Calculated properties

r2SCAN ΔSCF on r2SCAN+rVV10 geometries run on amorphous InGaZnO4 bearing 6.9 OH groups per square nanometer, In atom (in C5H8InO3; bonded to 3 O, and to 3 O of the surface) of the adsorbed product of the step O-In(acac)2* + H2O → O-In(OH)(acac)* + Hacac (earlier: In(acac)3 binds at O-H and loses acac as Hacac), adsorbate coverage of 0.86 per nm² (remark: its lab check passed, but had no case like this; one small patch, and a learned potential made the glass; the surface is metastable, as it has a lower form; the product may have lower forms) finished: In 3d5/2 relative binding energy (substrate line set to zero) = 0.21 eV, initial-state contribution to the In 3d5/2 core-level shift relative to the substrate peak = -0.14 eV, final-state term of ΔEB(In 3d5/2) relative to the substrate peak = 0.35 eV
r2SCAN+rVV10 run on wurtzite GaN with Li on 12.5% of the cation sites and Si on 25% of the cation sites, stress-free, one quasi-random Ga30Si12Li6N48 cell, uniform polarization reversal through the layered hexagonal structure finished: mean anion–cation relative displacement = 1.250 angstrom, path-averaged effective charge of an anion = -2.98 e
r2SCAN+rVV10 on rev-vdW-DF2 geometries run on clean (110) facet of RuO2, ordered monolayer of the amine C6H7N (R-NH2 → RNH2*, R = phenyl) (remark: this kind of calculation missed its lab check; r2SCAN+rVV10's magnetism here may be an artefact; at one density or more, without spin, though the layer may be magnetic) finished: coverage Γ of lowest E per molecule (tested at 2.55, 3.4 and 5.1) = 2.55 molecules/nm²
LAK with a full core hole on r2SCAN geometries run on In-Zn-O in the amorphous phase (In:Zn at. ratio 1:3), O atom (of those within 4 Å) whose 1s level changes most at an O vacancy (charge +2) (remark: such values missed their lab check; a learned potential made the glass; some sites include a lasting rearrangement of the glass) finished: mean of 34 site-resolved O K-edge NEXAFS onsets (threshold of 0.25 Mb, spectra broadened by 1 eV and calibrated to the experimental peak of ZnO) = 531.47 eV, minimum O K-edge absorption onset over 34 sites (cross-section threshold 0.25 Mb, 1 eV broadening, calibrated to the measured ZnO peak) = 530.71 eV, upper end of the range of oxygen K-edge onsets across 34 sites (defined at 0.25 Mb, 1 eV spectral broadening, energy axis calibrated with the measured ZnO peak) = 531.96 eV, 1σ width of the distribution of O K-edge absorption onset energies over 34 sites = 0.28 eV, O K-edge absorption onset averaged over the 8 sites bonded to 2 In and 2 Zn (0.25 Mb threshold, 1 eV broadening, calibrated to the measured ZnO peak) = 531.46 eV, O K-edge absorption onset averaged over the 14 sites bonded to 1 In and 3 Zn (0.25 Mb threshold, 1 eV broadening, calibrated to the measured ZnO peak) = 531.63 eV
r²SCAN run on interstitial O in non-crystalline In-Ga oxide of metal ratio In:Ga = 1:1, at a site where it rests at charge 0 as a peroxide ion, with O bonded to Ga at 1.89 Å, In at 2.21 Å, and O bonded to In at 2.15 Å, Ga at 2.27 Å, In at 2.37 Å (remark: a learned potential made the glass; not checked against measurements, and a related check on crystals missed; the RPA puts such levels lower in energy; one site in one model) finished: (-2/0) transition level below the conduction band = 1.06 eV
r2SCAN ΔSCF on r2SCAN+rVV10 geometries run on bare Ir(111) slab, N atom (in C2H6N; bonded to 2 C, and to Ir of the surface) of the adsorbed product of the step Ta(NMe2)5 → Ta(NMe2)4* + NMe2*, adsorbate coverage of 0.98 per nm² (remark: not checked against measurements; the product may have lower forms) finished: core-level N 1s binding-energy shift (relative to N bonded to 2 C and Ta in gaseous Ta(NMe2)5, a mean over 5 such atoms, after adding the adsorbate-free surface's work function) = 0.16 eV, initial-state part of the N 1s shift (relative to N bonded to 2 C and Ta in gaseous Ta(NMe2)5, a mean over 5 such atoms, after adding the adsorbate-free surface's work function) = 3.15 eV, final-state (screening) part of the N 1s shift (relative to N bonded to 2 C and Ta in gaseous Ta(NMe2)5, a mean over 5 such atoms, after adding the adsorbate-free surface's work function) = -2.99 eV
HSE06 ΔSCF on r2SCAN+rVV10 geometries run on bare Ge(100), with buckled dimers (p(2×2)), N atom (bonded to 2 H and N, and to Ge of the surface) of intact adsorbed N2H4, coverage 0.78 per nm² (remark: not checked against measurements) finished: N 1s core-level shift (CLS) from the line of N with bonds to 2 H and to N in gas-phase N2H4 = 0.48 eV
r2SCAN+rVV10 run on bare (110) face of NiAl, Cl atom (bonded to W) of intact adsorbed WOCl4, adsorbate coverage of 1.08 per nm² (remark: partly dissociated, with a bond stretched by over 18%) finished: internuclear distance of the chlorine-tungsten bond = 2.32 angstrom, height above the topmost non-hydrogen atom of the adsorbate-free surface = 4.6 angstrom
a mean-field microkinetic model on optB88-vdW//rev-vdW-DF2 (worse than guessing on published processes) run on thermal atomic layer deposition of ruthenium on Ru(10-11) from ruthenium acetylacetonate (Ru(acac)3) and O2, doses: 10 Pa for 2 s then 100 Pa for 10 s, with 5 s purges, acac: acetylacetonate (remark: this model missed its lab check; the precursor already loosens a ligand as it lands; the model has no sink for the precursor's carbon, so any that stays limits growth; no sign that the precursor is stable; saturation is unsure, as dense layers rebuild the surface) finished: upper bound of the ALD temperature window, 50–400 °C scan = 400 °C
r²SCAN run on Ti_Si–H complex near the interface of HfO2/SiO2 on Si0.75Ge0.25(001) strained to Si, d = 3.2 Å into Si0.75Ge0.25, measured from interface 1 (SiO2 on the upper (001) face of Si0.75Ge0.25) (remark: one site in one model; the passivant doesn't stay bonded at the defect; includes a wider rearrangement of the stack; not checked against measurements) finished: dissociation energy for release of a free H atom, defect charge q = 0 in both initial and final states = 2.13 eV, binding energy relative to an isolated H atom (positive if bound) with the Fermi level at the valence band maximum of Si0.75Ge0.25 = 2.33 eV
PBEsol ΔSCF on r2SCAN geometries run on 4H-carborundum [No. 186], (S_C + Si_C) complex, 4H polytype, charge 0, on the C site with 4 Si at 1.88 to 1.90 Å and the C site with 4 Si at 1.89 Å, atom: S with 4 Si at 2.14 to 2.46 Å, part of the defect (remark: such values missed their lab check, which had only other elements) finished: S 2p core-level binding energy shift relative to substitutional S on the C site in charge state +2 = -1.36 eV
LDA run on a bilayer of ZrSSe (Se-Zr-S from the bottom) on GaSe sliding from AbbA BaC to AbbA CbA stacking, sites lettered from the bottom, anions in capitals, strained to a common lattice (remark: not checked against measurements) finished: peak interlayer shear stress (out of AbbA CbA stacking) = 553 MPa
ωB97X-D3(BJ) run on transition state of the gas-phase protolysis Pt(CH3)2CpI + HI → Pt(CH3)CpI2 + CH4, singlet pathway, elementary step 2 of 2 finished: length of the Pt–C bond that is cleaved in the reaction = 2.77 angstrom, Pt-C Mayer bond order (bond broken by the reaction) = 0.24, length of the H–I bond that is cleaved in the reaction = 2.90 angstrom, H-I Mayer bond order (bond broken by the reaction) = 0.04, d(Pt–I) for the bond formed by the reaction = 3.67 angstrom, Mayer bond order (MBO) of the Pt–I bond created during the reaction = 0.28
r2SCAN+rVV10 run on BCl3 adsorbed on bare Re(0001), coverage 0.95 per nm², intact (remark: at best metastable, as a reacted form is lower in r2SCAN+rVV10) finished: net Bader charge of the adsorbate = -0.75 e, adsorption-induced work function change = -0.33 eV
GGA-PBEsol run on OH-terminated α-cristobalite SiO2(101) with 4.9 single Si-OH groups per nm², band of the Si-O stretch of OH bonded to Si (mixed with the bend of OH bonded to Si; motion of the slab's own bonds; the lower in wavenumber of 2 such; 2 modes per cell) at the reacting site after the step O-H* + HfCp2Me2 → O-Hf(C5H5)2Me* + CH4, supercell cross-section 1.6 nm² (remark: not checked against measurements; the product may have lower forms; rough, from few k-points) finished: absolute IR intensity A per cell (E ∥ surface, both directions summed) = 250 km/mol
r2SCAN molecular dynamics run on fluorinated monoclinic HfO2(-111), with 18.3 F per nm², one impact of a neutral 25 eV Ne atom, incident along the normal, aimed at a point 0.1 Å from the highest Hf atom, on a line that passes 0.54 Å from F 1.8 Å above the top and 0.10 Å from Hf at the top, slab at 0 K, depths below the host's highest atom, negative above it (remark: one trajectory, not a mean) finished: projectile kinetic energy at 0.8 fs = 24.99 eV, projectile kinetic energy at 5 fs = 24.77 eV, projectile kinetic energy at 9.3 fs = 21.21 eV, projectile kinetic energy at 13.5 fs = 8.51 eV, projectile kinetic energy at 16 fs = 5.82 eV, projectile kinetic energy at 24.8 fs = 6.04 eV
r2SCAN with half a core hole run on amorphous mixed oxide of indium, gallium and zinc in the atomic proportions 2:3:1, O atom (neighbours In at 2.10 Å (which has 5 O), In at 2.13 Å (5 O), In at 2.22 Å (6 O), In at 2.31 Å (6 O)), pristine structure from quench run 2, 1 eV line broadening, absolute energy scale set by the measured peak of ZnO (remark: not checked against measurements; a learned potential made the glass) finished: O K-edge XAS peak cross-section (1st of 4 peaks) = 1.05 Mb, O K-edge absorption cross section at the 2nd of 4 peaks = 1.11 Mb, O K-edge XANES peak cross-section (peak 3 of 4) = 1.17 Mb, photoabsorption cross-section σ at O K-edge peak 4 of 4 = 0.43 Mb
HSE06 on r2SCAN geometries run on In-Zn-O in the amorphous phase (In:Zn at. ratio 1:1), In atom (bonded to 5 O and 1 H; to 5 O without the defect; 2.15 Å from the defect) at an O vacancy with one H 2.0 Å away (charge -1; as H on metal; the missing O was bonded to 1 In and 3 Zn; the metals nearest to the vacant site are In at 1.6 Å, Zn at 1.9 Å, Zn at 2.1 Å, Zn at 2.6 Å and Zn at 3.3 Å) (remark: such values missed their lab check, which had only other elements; a learned potential made the glass; it may ionize in a larger cell; metals trap two of the electrons, and in HSE06 such forms are almost never as stable as charge +1) finished: ¹¹⁵In quadrupole coupling C_Q (eQV_zz/h) = -172 MHz
one-shot HSE06 on r2SCAN+rVV10 orbitals and geometries run on unsupported 6-cation-layer Hf0.5Zr0.5O2 (101) slab cleaved from the tetragonal P42/nmc phase, indexed on a 3.6 × 3.6 × 5.2 Å cell, Hf/Zr in alternating planes, bare, 2 Nd_Hf + 1 V_O per 45 Å² cell, dopants in the middle layers (remark: not checked against measurements; includes the doped film's leaving its phase; the k-mesh can miss a band edge; 4f levels left out) finished: ionisation potential referenced to the higher of the two faces' vacuum levels = 7.70 eV, ionization potential (IP) at the face with the lower vacuum level = 7.26 eV, electron affinity of the surface with the higher vacuum level = 2.38 eV, depth of the conduction band minimum below the lower of the two surface vacuum levels = 1.94 eV, calculated band gap (counting any surface states) = 5.32 eV
LC-ωPBE-D3(BJ)/SMD//B3LYP-D4 run on the aqueous cleavage of the Ge-O bond of Ge(OH)3-OGe(OH)3 (a cluster model of GeO2) by HF, 1 further explicit water, etchant at 1 mol/L, associative path (remark: this method missed its lab check) finished: fourth transition-state free energy with respect to infinitely separated reactants (germanium–oxygen bond cleavage, 25 °C) = 23.5 kJ/mol, product-complex free energy at 25 °C, referenced to the free reactants = 14.0 kJ/mol
rev-vdW-DF2 run on bare Mo(110), band of the umbrella of CH3 bonded to C (mixed with the C-C stretch of CH2 bonded to C and Ru; scissor of CH2 bonded to C and Ru; the lower in wavenumber of 2 such; one mode per cell) at the reacting site after the step Ru(dmbd)(CO)3 → Ru(dmbd)(CO)2* + CO* (dmbd = 2,3-dimethylbutadiene), 1.1 nm² cell (remark: not checked against measurements; the product may have lower forms) finished: IIR per cell (E ⊥ surface) = 0.0 km/mol
binary-encounter-Bethe (BEB) theory on G0W0 levels//ωB97X-D3(BJ) run on gaseous SiMe2(OH)2, name: dihydroxydimethylsilane (remark: this method missed its lab check) finished: maximum total electron-impact ionization cross section = 13.2 Å²
r2SCAN on r2SCAN+rVV10 geometries run on hydroxylated hexagonal La2O3(0001) (10.0 OH/nm²), C atom (in C9H24N3Zr; bonded to 3 H and C; one of 3 alike) of the adsorbed product of the step O-H* + Zr(NEtMe)4 → O-Zr(NEtMe)3* + HNEtMe, adsorbate coverage of 0.83 per nm² (remark: one of several forms of this termination; the surface is metastable, as it has a lower form; the product may have lower forms; a little less sure, as it converged slowly) finished: Bader charge on core-ionised C, counting the hole's positive charge = -1.07 e, Bader electrons gained by the adsorbate upon core-hole creation (overestimates the charge transfer) = 0.13
HSE06 on r2SCAN geometries run on amorphous mixed oxide of indium, gallium and zinc in the atomic proportions 3:2:1, In atom (bonded to 5 O; to 6 O without the defect; 2.83 Å from the defect) at an O vacancy holding two H (charge +2; as one H on metal and a hydroxyl; the missing O was bonded to 2 In, 1 Ga and 1 Zn; nearest metals Zn at 1.8 Å, Ga at 1.9 Å, In at 2.8 Å, In at 2.8 Å and In at 3.2 Å) (remark: such values missed their lab check, which had only other elements; a learned potential made the glass) finished: ¹¹⁵In quadrupole coupling C_Q (eQV_zz/h) = 312 MHz
HSE06 (relaxed in HSE06) run on interstitial H in non-crystalline In-Ga oxide of metal ratio In:Ga = 2:1, N = 180 atoms, sample 5, EF − E_CBM = 0, with respect to ½H2 (remark: a learned potential made the glass; not checked against measurements) finished: E_form at the most stable site (OH beside 2 trapped e⁻, q = -1) = 0.53 eV
rev-vdW-DF2 run on F migration at W(110) (toward the bulk), θ_F = 10.5 nm⁻² (6 atoms/cell), least-bound adatom, IS: lowest on-surface minimum, FS: lowest subsurface minimum at depth ≤ 2.15 Å, rest of the adlayer still adsorbed (remark: not checked against measurements; the saddle leads to a state with another adatom moved) finished: effective barrier for the overall process, ZPE not included = 5.20 eV, shift in activation energy due to zero-point vibrations = 0 eV, pre-exponential factor at 300 °C = 2.9e+12 s⁻¹
r2SCAN with semicore states run on amorphous mixed oxide of indium, gallium and zinc in the atomic proportions 1:3:2, O atom (bonded to 2 Ga and 1 Zn at 1.81 to 1.93 Å), defect-free, melt-quenched sample 6 (remark: such values missed their lab check; a learned potential made the glass) finished: oxygen-17 quadrupolar coupling C_Q = 5.02 MHz
DD-PBE0 run on H_i in a-In-Si-Zn-O (In:Si:Zn = 3:1:2), N = 145 atoms, sample 2, EF − E_CBM = 0, with respect to ½H2 (remark: a learned potential made the glass; the activation energy is too high, to judge by measurements on In-Ga-Zn oxides) finished: E_f + Em (lowest formation energy, long-range migration barrier), q = +1 = 0.82 eV
TASK run on oxygen vacancy (V_O) close to the interface of gallium-terminated GaAs(001) with HfO2, 1.1 Å into the amorphous HfO2 from interface 2, the lower cation-terminated (001) face of GaAs against HfO2, at a site bonded to 1 Ga + 2 Hf (remark: one site in one model; one charge is only metastable; includes a wider rearrangement of the stack; the defect moves or rebonds away from this site; not converged with the cell's size; a lower structure may be missing; the same calculation in HSE06 missed its lab check) finished: +2/+1 CTL relative to the GaAs VBM = 3.70 eV, +2/0 CTL relative to the GaAs VBM = 1.94 eV
r²SCAN run on Ir_i in amorphous La2O3, lowest-energy site per supercell, averaged over supercells (remark: not checked against measurements; a learned potential made the glass; charge or spin leaves the guest in some cells; an electronic state is unsure) finished: (-1/0) acceptor level above the valence band = 2.56 eV
RPBE//rev-vdW-DF2 run on SiH2Cl2* → SiHCl2* + H* step on Ni-terminated δ-Ni2Si(100), indexed with b < a < c, at an Cl precoverage of 5.7 nm⁻², cell cross-section 1.05 nm^2 finished: apparent activation energy relative to the gas-phase reactant = 0.27 eV, ΔETS relative to the clean surface (gas-phase reference for both) = 1.21 eV
r2SCAN on r2SCAN+rVV10 geometries run on AlN(0001) with 75% F coverage relative to the top-layer Al sites, intact adsorbed pyridine, adsorbate coverage of 1.00 per nm² (remark: the slab has an unscreened polarization field; a bond of the surface opens) finished: change in vacuum level on adsorption (after minus before) = -0.36 eV